First-principles data

Task: estimate the DFT-PBE result for Cu substituting for Co (site 1 of 2) in Fe4Co3Ni (P4/mmm) (8.33% Cu).
Answer: density of states within about 0.4 eV of the Fermi level 0.930 states/eV per atom, spin polarisation near the Fermi level -67.28 %, net spin moment of the cell 66.57 μB and largest spin moment on one atom 2.782 μB

Task: estimate the optB88-vdW result for Br substituting for Te (site 2 of 3) in Pt₄Te₇S (P3, no. 143) (on 1 of 21 sublattice sites) (remark: doubtful: it includes the strain energy of another functional's geometry).
Answer: substitution energy 0.10 eV

Task: estimate the DFT-PBEsol result for Cu2Sb-type manganese aluminum germanide(1 0 0) surface (P4/nmm, no. 129) (7.7 Å thin film).
Answer: net magnetic moment 0.81 μB per atom

Q: What does DFT-r2SCAN give for Nb₂Cr₂CN (P4mm, no. 99)?
A: The volume is 11.3 Å³ per atom.

Q: What does SCAN give for GeSi₃(1 0 0) surface (Pmn2₁, no. 31) (d_slab = 3.9 Å, hydrogen termination)?
A: The ionization potential is 5.79 eV.

Q: What does LDA (VWN) give for ScInGaAlO₆ (R3, no. 146)?
A: The mean electron effective mass is 0.35 electron masses.

Task: estimate the rev-vdW-DF2 result for a (110) film of RuAl (about 12 Å thick, with Ti for the outermost Al).
Answer: calculated band gap 0.00 eV

Task: estimate the DFT-r2SCAN result for PtCu₅ (C2/m, no. 12).
Answer: density of states within about 0.2 eV of the Fermi level 0.302 states/eV per atom

Q: What does DFT-PBEsol give for CoCuGaAs(0 1 0) surface (Pmn2₁, no. 31) (17.3 Å thin film)?
A: The density of states within about 0.2 eV of the Fermi level is 0.541 states/eV per atom.

Q: What does DFT (LDA) give for MgVF₅ (C2/c, no. 15)?
A: The net magnetic moment is 0.29 μB per atom.

Task: estimate the PET-MAD-S 1.6 (machine-learned potential) result for beta-tungsten silicide(0001) surface (6.6 Å thin film).
Answer: surface energy 1.98 J/m²

Q: What does DFT-PBE give for As substituting for C (next to 3 Nb and 1 Si) in NbSiC2 (P63mc) (1 in 16) (remark: doubtful: it includes the strain energy of another functional's geometry)?
A: The substitution energy is 1.27 eV.

Task: estimate the RPBE result for a (110) film of KCl (about 11 Å thick, with Ag for the outermost K).
Answer: electron affinity 4.48 eV

Q: What does DFT (LDA) give for neutral antisite Ge on the Sn sublattice in SnGeO₂ (P4/nmm, no. 129) (pure-element reservoirs, 32-atom supercell) (remark: doubtful: it includes the strain energy of another functional's geometry)?
A: The formation energy is 0.48 eV.

Task: estimate the PBEsol+D3(BJ) result for a sheet of AsSbI6 (R3) (2 layers).
Answer: hole mass (harmonic mean over directions) 1.169 m_e

Q: What does DFT-PBE give for disodium selenide (Na₂Se) (I4/mmm, no. 139)?
A: The shear modulus (Hill average) is 15.04 GPa, the Young's modulus (Hill average) is 37.35 GPa, the elastic constant C11 is 43.89 GPa, the elastic constant C12 is 13.99 GPa and the elastic constant C44 is 14.68 GPa.

Task: estimate the PET-OMAD-S (machine-learned potential) result for the (110) surface of HfZrCN (P4/mmm) (9.2 Å film).
Answer: surface energy 1.59 J/m²

Q: What does r2SCAN+D3(BJ) give for Nb substituting for Ti in HfTiS₄ (P3̄m1, no. 164) (on 1 of 4 sublattice sites)?
A: The lattice constant a is 3.517 Å, the lattice constant c is 11.59 Å, the mean distance from the doped site to its 6 nearest neighbours is 2.479 Å and the change in volume per atom is 0.089 %.

Q: What does GLLB-SC give for WMoTe₄ (Cm, no. 8) (remark: doubtful)?
A: The hole mass (harmonic mean over directions) is 1.589 m_e.

Task: estimate the r2SCAN+SOC result for HfZr₄Se₁₀ (R3̄m, no. 166) (remark: doubtful).
Answer: density of states within about 0.4 eV of the Fermi level 0.265 states/eV per atom

Task: estimate the DFT (LDA) result for Rb₂CaH₄(0 0 1) surface (I4/mmm, no. 139) (7.3 Å thin film).
Answer: electron affinity 1.53 eV

Q: What does DFT-r2SCAN give for HfNbAlC (P3̄m1, no. 164)?
A: The density of states within about 0.4 eV of the Fermi level is 0.327 states/eV per atom.

Task: estimate the DFT-PBEsol result for N substituting for O (site 4 of 4) in MgCuO₂ (P2₁/m, no. 11) (6.25% N substitution) (remark: doubtful: the moment doesn't fit the electron count, so bands are partly filled on this k-mesh).
Answer: net spin moment of the cell 1.174 μB and largest spin moment on one atom 0.474 μB

Task: estimate the DFT-r2SCAN result for a neutral B vacancy in RuB2 (Pmmn) (24-atom cell).
Answer: density of states within about 0.4 eV of the Fermi level 0.198 states/eV per atom